1. Sc2Ru3Co [R-3m]: LDA second-order elastic constant C33 326.7 GPa, second-order elastic constant C44 58.64 GPa, maximum spin magnetic moment on a single atom 0.000 μ_B, Poisson's ratio (Hill) 0.364, longitudinal wave velocity of the polycrystalline aggregate 5.941 km s⁻¹, transverse sound velocity v_t of the polycrystalline aggregate 2.749 km s⁻¹
2. Zr6RuSi2 [P-62m]: PBEsol second-order elastic constant C33 149.8 GPa, second-order elastic constant C44 69.68 GPa, Poisson's ratio (Hill) 0.331, longitudinal wave velocity of the polycrystalline aggregate 5.432 km s⁻¹, transverse sound velocity v_t of the polycrystalline aggregate 2.733 km s⁻¹, Debye temperature Θ_D from the average sound velocity 341.3 K
3. NpSi3 [P4/mmm]: PBEsol second-order elastic constant C33 260.5 GPa, second-order elastic constant C44 121.8 GPa, maximum spin magnetic moment on a single atom 2.246 μ_B, Poisson's ratio (Hill) 0.184, longitudinal wave velocity of the polycrystalline aggregate 5.505 km s⁻¹, transverse sound velocity v_t of the polycrystalline aggregate 3.427 km s⁻¹
4. LuFeSi [P4/nmm]: PBEsol second-order elastic constant C33 165.3 GPa, second-order elastic constant C44 53.53 GPa, Poisson's ratio (Hill) 0.262, longitudinal wave velocity of the polycrystalline aggregate 4.822 km s⁻¹, transverse sound velocity v_t of the polycrystalline aggregate 2.739 km s⁻¹, Debye temperature Θ_D from the average sound velocity 358.6 K
5. tetragonal Y3Ru2Al intermetallic [P4/mmm]: PBEsol second-order elastic constant C33 126.6 GPa, second-order elastic constant C44 44.40 GPa, Poisson's ratio (Hill) 0.297, longitudinal wave velocity of the polycrystalline aggregate 4.833 km s⁻¹, transverse sound velocity v_t of the polycrystalline aggregate 2.594 km s⁻¹, Debye temperature Θ_D from the average sound velocity 316.2 K
6. tetragonal Ir8Li3CuGe4 (iridium lithium copper germanide) [I4/mmm]: PBEsol second-order elastic constant C33 331.4 GPa, second-order elastic constant C44 77.15 GPa, Poisson's ratio (Hill) 0.305, longitudinal wave velocity of the polycrystalline aggregate 4.634 km s⁻¹, transverse sound velocity v_t of the polycrystalline aggregate 2.456 km s⁻¹, Debye temperature Θ_D from the average sound velocity 348.0 K
7. SiAs [R3m]: rVV10 second-order elastic constant C33 35.52 GPa, second-order elastic constant C44 10.37 GPa, Poisson's ratio (Hill) 0.236
8. In2ZrC [P63/mmc]: PBEsol second-order elastic constant C33 191.5 GPa, second-order elastic constant C44 30.65 GPa, Poisson's ratio (Hill) 0.332, longitudinal wave velocity of the polycrystalline aggregate 4.492 km s⁻¹, transverse sound velocity v_t of the polycrystalline aggregate 2.255 km s⁻¹, Debye temperature Θ_D from the average sound velocity 286.1 K